Simulation summary

With the RPA on the volume (on r2SCAN's orbitals), we obtain for InSb₂Te₄ (space group R3̄m) a RPA equilibrium volume of 31.30 Å3/atom.